Task: estimate the DFT (PBEsol) result for TiO2 in the rutile structure with Sn occupying 5 of the Ti sites in 8 formula units (Imm2, one SQS realization at zero stress, a ≤ b in the ideal rutile setting) (remark: the same calculation in r2SCAN+rVV10 missed its lab check; undoped rutile TiO2 comes out much too soft).
Answer: soft-mode frequency along the a axis 178 1/cm, b-axis soft-mode frequency 178 1/cm, frequency of the c-polarised soft phonon 333 1/cm, soft-mode share of the a-axis lattice permittivity 0.10, soft-mode fraction of the ionic dielectric constant along b 0.10 and fraction of the c-axis ionic permittivity due to the soft mode 0.36

Task: estimate the DFT (LDA) result for perovskite CaTiO3 with 1 Mg for Ca in 8 formula units (stress-free, space group Pm, pseudocubic axes a ≤ b ≤ c) (remark: the same calculation in r2SCAN+rVV10 missed its lab check; the cell is polar, so this may be a frozen ferroelectric's response).
Answer: soft-mode frequency along the a axis 121 1/cm, b-axis soft-mode frequency 79 1/cm, frequency of the c-polarised soft phonon 96 1/cm, soft-mode share of the a-axis lattice permittivity 0.30, soft-mode fraction of the ionic dielectric constant along b 0.31 and fraction of the c-axis ionic permittivity due to the soft mode 0.10

Task: estimate the DFT (LDA) result for a rutile TiO2 supercell (8 formula units) containing 1 oxygen vacancy and 2 Al substituting for Ti (most stable configuration found, (101)-oriented film pseudomorphic on SnO2, P1 symmetry, axes of the ideal rutile cell) (remark: the same calculation in r2SCAN+rVV10 missed its lab check; the cell is polar, so this may be a frozen ferroelectric's response; r2SCAN+rVV10 missed a lab check of how strain shifts anatase's soft mode; undoped rutile TiO2 comes out much too soft).
Answer: soft-mode frequency along the a axis 108 1/cm, b-axis soft-mode frequency 108 1/cm, frequency of the c-polarised soft phonon 70 1/cm, soft-mode share of the a-axis lattice permittivity 0.22, soft-mode fraction of the ionic dielectric constant along b 0.31 and fraction of the c-axis ionic permittivity due to the soft mode 0.11

Task: estimate the DFT (LDA) result for a (111) superlattice of perovskite SrTiO3 and SrHfO3 (1 and 1 cation planes in turn, stress-free, space group P21/c, pseudocubic axes a ≤ b ≤ c) (remark: the same calculation in r2SCAN+rVV10 missed its lab check; omits the quantum motion that keeps real SrTiO3 non-polar).
Answer: soft-mode frequency along the a axis 140 1/cm, b-axis soft-mode frequency 125 1/cm, frequency of the c-polarised soft phonon 125 1/cm, soft-mode share of the a-axis lattice permittivity 0.24, soft-mode fraction of the ionic dielectric constant along b 0.10 and fraction of the c-axis ionic permittivity due to the soft mode 0.10

Q: What does DFT (LDA) give for NaTaO3 crystallized in a perovskite lattice (coherent (001) layer, biaxial misfit strain um = 0%, Pnma phase, pseudo-cubic axes ordered a ≤ b) (remark: the same calculation in r2SCAN+rVV10 missed its lab check; r2SCAN+rVV10 missed a lab check of how strain shifts anatase's soft mode; the soft mode is very sensitive to the pseudopotentials)?
A: The soft-mode frequency along the a axis is 100 1/cm, the b-axis soft-mode frequency is 113 1/cm, the frequency of the c-polarised soft phonon is 100 1/cm, the soft-mode share of the a-axis lattice permittivity is 0.51, the soft-mode fraction of the ionic dielectric constant along b is 0.84 and the fraction of the c-axis ionic permittivity due to the soft mode is 0.36.

Task: estimate the DFT (PBEsol) result for TiO2 (anatase, 8 f.u.) with Y on 1 of the Ti sites and Cl on 1 of the O sites (most stable of the configurations tested, unstressed, P1 space group, axes in the ideal anatase setting with a ≤ b) (remark: the same calculation in r2SCAN+rVV10 missed its lab check; functionals give different space groups; the cell is polar, so this may be a frozen ferroelectric's response).
Answer: soft-mode frequency along the a axis 132 1/cm, b-axis soft-mode frequency 36 1/cm, frequency of the c-polarised soft phonon 328 1/cm, soft-mode share of the a-axis lattice permittivity 0.22, soft-mode fraction of the ionic dielectric constant along b 0.41 and fraction of the c-axis ionic permittivity due to the soft mode 0.14

Q: What does DFT (PBEsol) give for CaHfO3 crystallized in a perovskite lattice ((001)-oriented film under -3% biaxial strain, space group P21/m, pseudocubic setting with a ≤ b) (remark: the same calculation in r2SCAN+rVV10 missed its lab check; r2SCAN+rVV10 missed a lab check of how strain shifts anatase's soft mode)?
A: The soft-mode frequency along the a axis is 282 1/cm, the b-axis soft-mode frequency is 75 1/cm, the frequency of the c-polarised soft phonon is 105 1/cm, the soft-mode share of the a-axis lattice permittivity is 0.42, the soft-mode fraction of the ionic dielectric constant along b is 0.21 and the fraction of the c-axis ionic permittivity due to the soft mode is 0.27.

Task: estimate the DFT (LDA) result for rutile-phase TiO2 ((001) thin film strained to match WO2 in plane, space group I-4, a ≤ b in the ideal rutile setting) (remark: the same calculation in r2SCAN+rVV10 missed its lab check; r2SCAN+rVV10 missed a lab check of how strain shifts anatase's soft mode; undoped rutile TiO2 comes out much too soft).
Answer: soft-mode frequency along the a axis 148 1/cm, b-axis soft-mode frequency 148 1/cm, frequency of the c-polarised soft phonon 212 1/cm, soft-mode share of the a-axis lattice permittivity 0.38, soft-mode fraction of the ionic dielectric constant along b 0.38 and fraction of the c-axis ionic permittivity due to the soft mode 0.20

Task: estimate the DFT (LDA) result for a rutile TiO2/HfO2 (100) superlattice (alternating 3 and 3 cation layers, zero stress, space group P2, axes of the ideal rutile cell) (remark: the same calculation in r2SCAN+rVV10 missed its lab check; the cell is polar, so this may be a frozen ferroelectric's response; undoped rutile TiO2 comes out much too soft).
Answer: soft-mode frequency along the a axis 210 1/cm, b-axis soft-mode frequency 188 1/cm, frequency of the c-polarised soft phonon 240 1/cm, soft-mode share of the a-axis lattice permittivity 0.42, soft-mode fraction of the ionic dielectric constant along b 0.63 and fraction of the c-axis ionic permittivity due to the soft mode 0.11

Task: estimate the r2SCAN+rVV10 result for a rutile TiO2/SnO2 (101) superlattice (period of 1 + 1 cation planes, relaxed to zero stress, Pc symmetry, axes referred to ideal rutile) (remark: this method missed its lab check; the cell is polar, so this may be a frozen ferroelectric's response; undoped rutile TiO2 comes out much too soft).
Answer: soft-mode frequency along the a axis 114 1/cm, b-axis soft-mode frequency 107 1/cm, frequency of the c-polarised soft phonon 114 1/cm, soft-mode share of the a-axis lattice permittivity 0.22, soft-mode fraction of the ionic dielectric constant along b 0.49 and fraction of the c-axis ionic permittivity due to the soft mode 0.18

Task: estimate the r2SCAN+rVV10 result for CaZrO3 crystallized in a perovskite lattice ((001)-oriented film under +1% biaxial strain, space group P21/m, pseudocubic setting with a ≤ b) (remark: this method missed its lab check; r2SCAN+rVV10 missed a lab check of how strain shifts anatase's soft mode).
Answer: soft-mode frequency along the a axis 122 1/cm, b-axis soft-mode frequency 85 1/cm, frequency of the c-polarised soft phonon 177 1/cm, soft-mode share of the a-axis lattice permittivity 0.16, soft-mode fraction of the ionic dielectric constant along b 0.64 and fraction of the c-axis ionic permittivity due to the soft mode 0.12

Task: estimate the r2SCAN+rVV10 result for Ruddlesden-Popper Ba3Zr2O7 ((001) film at -2% biaxial strain, space group Ccce, the ideal Ruddlesden-Popper cell's axes a ≤ b) (remark: this method missed its lab check; r2SCAN+rVV10 missed a lab check of how strain shifts anatase's soft mode).
Answer: soft-mode frequency along the a axis 128 1/cm, b-axis soft-mode frequency 128 1/cm, frequency of the c-polarised soft phonon 152 1/cm, soft-mode share of the a-axis lattice permittivity 0.20, soft-mode fraction of the ionic dielectric constant along b 0.20 and fraction of the c-axis ionic permittivity due to the soft mode 0.38

Task: estimate the r2SCAN+rVV10 result for a superlattice of alternating (111) layers of rock-salt MgO and BeO (period of 3 + 1 cation planes, relaxed to zero stress, C2/m, pseudocubic frame with a ≤ b ≤ c) (remark: this method missed its lab check; the rock-salt cell is probably only metastable).
Answer: soft-mode frequency along the a axis 403 1/cm, b-axis soft-mode frequency 186 1/cm, frequency of the c-polarised soft phonon 186 1/cm, soft-mode share of the a-axis lattice permittivity 0.10, soft-mode fraction of the ionic dielectric constant along b 0.12 and fraction of the c-axis ionic permittivity due to the soft mode 0.12

Task: estimate the r2SCAN+rVV10 result for perovskite-type SrTiO3 in which zirconium replaces 1 of the titanium atoms in 4 formula units ((001) film, +2% epitaxial strain, P1 structure, pseudocubic cell with a ≤ b) (remark: this method missed its lab check; for one orientation of the dopants; the cell is polar, so this may be a frozen ferroelectric's response; r2SCAN+rVV10 missed a lab check of how strain shifts anatase's soft mode; omits the quantum motion that keeps real SrTiO3 non-polar).
Answer: soft-mode frequency along the a axis 159 1/cm, b-axis soft-mode frequency 56 1/cm, frequency of the c-polarised soft phonon 118 1/cm, soft-mode share of the a-axis lattice permittivity 0.15, soft-mode fraction of the ionic dielectric constant along b 0.20 and fraction of the c-axis ionic permittivity due to the soft mode 0.37

Task: estimate the DFT (PBEsol) result for a rutile TiO2 supercell (8 formula units) containing 1 oxygen vacancy and 2 Y substituting for Ti (most stable configuration found, (101)-oriented film pseudomorphic on SnO2, P1 symmetry, axes of the ideal rutile cell) (remark: the same calculation in r2SCAN+rVV10 missed its lab check; r2SCAN+rVV10 missed a lab check of how strain shifts anatase's soft mode; undoped rutile TiO2 comes out much too soft).
Answer: soft-mode frequency along the a axis 214 1/cm, b-axis soft-mode frequency 214 1/cm, frequency of the c-polarised soft phonon 121 1/cm, soft-mode share of the a-axis lattice permittivity 0.15, soft-mode fraction of the ionic dielectric constant along b 0.15 and fraction of the c-axis ionic permittivity due to the soft mode 0.27

Q: What does DFT (PBEsol) give for KTaO3 crystallized in a perovskite lattice ((001) film at 0% biaxial strain, space group Pm-3m, pseudocubic axes a ≤ b) (remark: the same calculation in r2SCAN+rVV10 missed its lab check; r2SCAN+rVV10 missed a lab check of how strain shifts anatase's soft mode; the soft mode is very sensitive to the pseudopotentials)?
A: The soft-mode frequency along the a axis is 72 1/cm, the b-axis soft-mode frequency is 72 1/cm, the frequency of the c-polarised soft phonon is 74 1/cm, the soft-mode share of the a-axis lattice permittivity is 0.97, the soft-mode fraction of the ionic dielectric constant along b is 0.97 and the fraction of the c-axis ionic permittivity due to the soft mode is 0.97.

Q: What does r2SCAN+rVV10 give for a (110) superlattice of rock-salt SrO and BaO (1 and 1 cation planes in turn, stress-free, space group P4mm, pseudocubic axes a ≤ b) (remark: this method missed its lab check; functionals disagree on how polar it is; the cell is polar, so this may be a frozen ferroelectric's response)?
A: The soft-mode frequency along the a axis is 83 1/cm, the b-axis soft-mode frequency is 83 1/cm, the frequency of the c-polarised soft phonon is 36 1/cm, the soft-mode share of the a-axis lattice permittivity is 0.67, the soft-mode fraction of the ionic dielectric constant along b is 0.67 and the fraction of the c-axis ionic permittivity due to the soft mode is 0.99.

Task: estimate the DFT (PBEsol) result for rock-salt MgO with 2 Be for Mg in 16 formula units (one quasi-random cell, stress-free, space group Cm, pseudocubic axes a ≤ b ≤ c) (remark: the same calculation in r2SCAN+rVV10 missed its lab check).
Answer: soft-mode frequency along the a axis 440 1/cm, b-axis soft-mode frequency 440 1/cm, frequency of the c-polarised soft phonon 388 1/cm, soft-mode share of the a-axis lattice permittivity 0.13, soft-mode fraction of the ionic dielectric constant along b 0.13 and fraction of the c-axis ionic permittivity due to the soft mode 0.34

Task: estimate the r2SCAN+rVV10 result for the 8-formula-unit SrTiO3 perovskite supercell with 1 Sc substituted for Ti and 1 F for O (most favorable arrangement found, cell and ions relaxed, space group Cm (No. 8), referred to pseudo-cubic axes a ≤ b ≤ c) (remark: this method missed its lab check; the cell is polar, so this may be a frozen ferroelectric's response; omits the quantum motion that keeps real SrTiO3 non-polar).
Answer: soft-mode frequency along the a axis 41 1/cm, b-axis soft-mode frequency 41 1/cm, frequency of the c-polarised soft phonon 133 1/cm, soft-mode share of the a-axis lattice permittivity 0.37, soft-mode fraction of the ionic dielectric constant along b 0.37 and fraction of the c-axis ionic permittivity due to the soft mode 0.25

Task: estimate the r2SCAN+rVV10 result for an anatase cell of 8 TiO2 units with bismuth replacing 1 of the titanium atoms and 1 H in the interstices (most stable of the configurations tested, unstressed, P1 space group, axes in the ideal anatase setting with a ≤ b) (remark: this method missed its lab check; the cell is polar, so this may be a frozen ferroelectric's response).
Answer: soft-mode frequency along the a axis 229 1/cm, b-axis soft-mode frequency 99 1/cm, frequency of the c-polarised soft phonon 313 1/cm, soft-mode share of the a-axis lattice permittivity 0.12, soft-mode fraction of the ionic dielectric constant along b 0.28 and fraction of the c-axis ionic permittivity due to the soft mode 0.10

Q: What does r2SCAN+rVV10 give for TiO2 in the rutile structure with Zr occupying 1 of the Ti sites in 8 formula units ((001) film biaxially strained by +2%, C2 structure, indexed on the parent rutile cell with a ≤ b) (remark: this method missed its lab check; functionals disagree on how polar it is; the cell is polar, so this may be a frozen ferroelectric's response; r2SCAN+rVV10 missed a lab check of how strain shifts anatase's soft mode; undoped rutile TiO2 comes out much too soft)?
A: The soft-mode frequency along the a axis is 20 1/cm, the b-axis soft-mode frequency is 20 1/cm, the frequency of the c-polarised soft phonon is 92 1/cm, the soft-mode share of the a-axis lattice permittivity is 0.76, the soft-mode fraction of the ionic dielectric constant along b is 0.76 and the fraction of the c-axis ionic permittivity due to the soft mode is 0.44.

Task: estimate the DFT (LDA) result for TiO2 (anatase, 8 f.u.) with La on 2 of the Ti sites and F on 2 of the O sites (energetically most favorable arrangement found, stress-free (P-1), referred to the ideal anatase cell with a ≤ b) (remark: the same calculation in r2SCAN+rVV10 missed its lab check; the anatase cell is partly reconstructed).
Answer: soft-mode frequency along the a axis 154 1/cm, b-axis soft-mode frequency 77 1/cm, frequency of the c-polarised soft phonon 194 1/cm, soft-mode share of the a-axis lattice permittivity 0.15, soft-mode fraction of the ionic dielectric constant along b 0.33 and fraction of the c-axis ionic permittivity due to the soft mode 0.26

Task: estimate the r2SCAN+rVV10 result for ZnO (rock salt) (stress-free, space group Fm-3m, pseudocubic axes a ≤ b ≤ c) (remark: this method missed its lab check).
Answer: soft-mode frequency along the a axis 265 1/cm, b-axis soft-mode frequency 265 1/cm, frequency of the c-polarised soft phonon 265 1/cm, soft-mode share of the a-axis lattice permittivity 1, soft-mode fraction of the ionic dielectric constant along b 1 and fraction of the c-axis ionic permittivity due to the soft mode 1

Task: estimate the r2SCAN+rVV10 result for perovskite-type SrTiO3 in which barium replaces 5 of the strontium atoms in 8 formula units (single SQS realization, lattice and atoms fully relaxed at zero pressure, Cm, axes apc ≤ bpc ≤ cpc) (remark: this method missed its lab check; the cell is polar, so this may be a frozen ferroelectric's response; omits the quantum motion that keeps real SrTiO3 non-polar).
Answer: soft-mode frequency along the a axis 150 1/cm, b-axis soft-mode frequency 156 1/cm, frequency of the c-polarised soft phonon 156 1/cm, soft-mode share of the a-axis lattice permittivity 0.22, soft-mode fraction of the ionic dielectric constant along b 0.11 and fraction of the c-axis ionic permittivity due to the soft mode 0.11

Task: estimate the DFT (LDA) result for the 8-formula-unit perovskite CaTiO3 cell containing 1 Ga in place of Ti and 1 H on interstitial sites (lowest-energy config. found, stress = 0, SG P1, pseudocubic a ≤ b ≤ c) (remark: the same calculation in r2SCAN+rVV10 missed its lab check; the cell is polar, so this may be a frozen ferroelectric's response).
Answer: soft-mode frequency along the a axis 129 1/cm, b-axis soft-mode frequency 129 1/cm, frequency of the c-polarised soft phonon 97 1/cm, soft-mode share of the a-axis lattice permittivity 0.17, soft-mode fraction of the ionic dielectric constant along b 0.15 and fraction of the c-axis ionic permittivity due to the soft mode 0.16

Task: estimate the DFT (LDA) result for TiO2:Sc,Li (rutile, 2 Sc_Ti + 2 Li_i in 8 f.u.) (most stable configuration found, cell and ions fully relaxed, C2 symmetry, ideal rutile axes (a ≤ b)) (remark: the same calculation in r2SCAN+rVV10 missed its lab check; the cell is polar, so this may be a frozen ferroelectric's response; undoped rutile TiO2 comes out much too soft).
Answer: soft-mode frequency along the a axis 197 1/cm, b-axis soft-mode frequency 211 1/cm, frequency of the c-polarised soft phonon 93 1/cm, soft-mode share of the a-axis lattice permittivity 0.19, soft-mode fraction of the ionic dielectric constant along b 0.70 and fraction of the c-axis ionic permittivity due to the soft mode 0.21

Task: estimate the DFT (PBEsol) result for Hf-site co-substituted SrHfO3 perovskite (1 Sc + 1 Nb, 8-f.u. cell) (stress-free P-1 structure, most stable ordering found, pseudocubic frame with a ≤ b ≤ c) (remark: the same calculation in r2SCAN+rVV10 missed its lab check).
Answer: soft-mode frequency along the a axis 120 1/cm, b-axis soft-mode frequency 100 1/cm, frequency of the c-polarised soft phonon 179 1/cm, soft-mode share of the a-axis lattice permittivity 0.12, soft-mode fraction of the ionic dielectric constant along b 0.11 and fraction of the c-axis ionic permittivity due to the soft mode 0.10

Q: What does DFT (PBEsol) give for a rutile TiO2 supercell of 16 formula units with 1 Ti replaced by Be and another 1 Be added interstitially (most favorable arrangement found, cell and ions relaxed, space group C2/m, axes referred to ideal rutile, a ≤ b) (remark: the same calculation in r2SCAN+rVV10 missed its lab check; the rutile cell is partly reconstructed; the rutile cell can't hold a distortion that may lower it; undoped rutile TiO2 comes out much too soft)?
A: The soft-mode frequency along the a axis is 129 1/cm, the b-axis soft-mode frequency is 66 1/cm, the frequency of the c-polarised soft phonon is 72 1/cm, the soft-mode share of the a-axis lattice permittivity is 0.15, the soft-mode fraction of the ionic dielectric constant along b is 0.13 and the fraction of the c-axis ionic permittivity due to the soft mode is 0.35.

Q: What does r2SCAN+rVV10 give for anatase-phase TiO2 in which zirconium replaces 6 of the titanium atoms in 8 formula units (single stress-free SQS cell, P-1, axes as in undistorted anatase, a ≤ b) (remark: this method missed its lab check)?
A: The soft-mode frequency along the a axis is 255 1/cm, the b-axis soft-mode frequency is 147 1/cm, the frequency of the c-polarised soft phonon is 319 1/cm, the soft-mode share of the a-axis lattice permittivity is 0.51, the soft-mode fraction of the ionic dielectric constant along b is 0.17 and the fraction of the c-axis ionic permittivity due to the soft mode is 0.32.

Task: estimate the DFT (LDA) result for rutile-structured TiO2 with Lu-for-Ti and F-for-O substitutions (1 and 1, respectively, per 8-f.u. supercell) (most stable configuration found, fully relaxed cell, orthorhombic Imm2, parent rutile axes with a ≤ b) (remark: the same calculation in r2SCAN+rVV10 missed its lab check; undoped rutile TiO2 comes out much too soft).
Answer: soft-mode frequency along the a axis 79 1/cm, b-axis soft-mode frequency 79 1/cm, frequency of the c-polarised soft phonon 180 1/cm, soft-mode share of the a-axis lattice permittivity 0.13, soft-mode fraction of the ionic dielectric constant along b 0.13 and fraction of the c-axis ionic permittivity due to the soft mode 0.45

Task: estimate the DFT (PBEsol) result for a rutile TiO2/SiO2 (110) superlattice (2 and 1 cation planes in turn, stress-free, space group Cmmm, the ideal rutile cell's axes a ≤ b) (remark: the same calculation in r2SCAN+rVV10 missed its lab check; functionals give different space groups; undoped rutile TiO2 comes out much too soft).
Answer: soft-mode frequency along the a axis 49 1/cm, b-axis soft-mode frequency 49 1/cm, frequency of the c-polarised soft phonon 27 1/cm, soft-mode share of the a-axis lattice permittivity 0.54, soft-mode fraction of the ionic dielectric constant along b 0.54 and fraction of the c-axis ionic permittivity due to the soft mode 0.96

Task: estimate the DFT (LDA) result for NdScO3 crystallized in a perovskite lattice (Pnma, stress-free, axes apc ≤ bpc ≤ cpc) (remark: the same calculation in r2SCAN+rVV10 missed its lab check).
Answer: soft-mode frequency along the a axis 157 1/cm, b-axis soft-mode frequency 174 1/cm, frequency of the c-polarised soft phonon 174 1/cm, soft-mode share of the a-axis lattice permittivity 0.52, soft-mode fraction of the ionic dielectric constant along b 0.28 and fraction of the c-axis ionic permittivity due to the soft mode 0.28